tetragonal Pt4Rh [I4/m], with the lattice vectors of Co4Rh by r2SCAN → average nearest-neighbor distance 2.534 Å, mean distance between the platinum site and the 12 closest atoms 2.546 Å
orthorhombic CdCu2O3 [Cmmm] by MACE-MPA-0 (machine-learned potential) → incompressibility 123 GPa
hexagonal LaFCl2 [P63/mmc], (0001) biaxial strain, ε = -0.8% by rev-vdW-DF2 → strain energy 1.523 meV per atom, mean biaxial stress (tension positive) -1.273 GPa
cubic DyAgCu4 [F-43m], with the lattice vectors of UAgCu4 by PBEsol → calculated band gap 0.00 eV
A15 V3Si [Pm-3n] by PET-OMat-S (machine-learned potential) → formation energy per atom -0.47 eV per atom [lab value: formation enthalpy -154.9 kJ/mol (cubic)]
hexagonal BaAl2O4 [P6322], (0001) biaxial strain, ε = +1.2% by mBJ (remark: doubtful) → harmonic average of the effective mass of holes over crystal directions 3.506 m₀
orthorhombic Sr2CrO3H [Immm] by SevenNet-l3i5 (machine-learned potential) (remark: not the ground state) → incompressibility 98 GPa
rhombohedral Sr2TiPbO6 [R3], with the lattice vectors of Sr2ZrPbO6 by HSE06 → electron effective mass 0.48 m₀
Ba2BiTaO6 [C2/m], +3% biaxial strain in the (010) plane by r2SCAN → harmonic average of the effective mass of holes over crystal directions 0.425 m₀, mean biaxial stress (tension positive) 6.434 GPa
AuFeIBr3 [P1] by rev-vdW-DF2 → volume per atom 31.0 Å³ per atom
monoclinic Li9Zn2 [C2/m] by MACE-MPA-0 (machine-learned potential) → volume per atom 17.4 Å³ per atom
tetragonal CoPd4Ni2Cu [P4mm], (001) biaxial strain, ε = +2% by HSE06 (remark: doubtful: it relaxed to a cell whose proportions differ from the given one's by over 8%) → calculated band gap 0.00 eV
tetragonal Co2NiGe [P4/mmm] by HSEsol → calculated band gap 0.00 eV
Hg2Zn4S3Se3 [P3m1] by PBEsol+D3(BJ) → calculated direct gap E_g,dir 0.610 eV
La5AgSe8 [I-4] by BEEF-vdW → volume per atom 27.3 Å³ per atom
tetragonal Ge2SiN4 [I-42d] by PBEsol → median optical excitation energy 8.440 eV